Simulation summary

Formula, Case, Theory, Remark, "Infrared intensity (per cell, field normal to the surface) [km/mol]"
"hydroxylated α-cristobalite SiO2(101) (single silanols, 4.9 OH/nm²)", "band of the bend of OH bonded to Si (the highest in wavenumber of 3 such; one mode per cell) at the reacting site after the step O-Ru(C5H5)(CO)2* + H2O → O-Ru(OH)(CO)2* + CpH (earlier: RuCpEt(CO)2 binds at O-H and loses Et as C2H6), 1.6 nm² per periodic cell", rev-vdW-DF2, not checked against measurements; the product may have lower forms, 0.7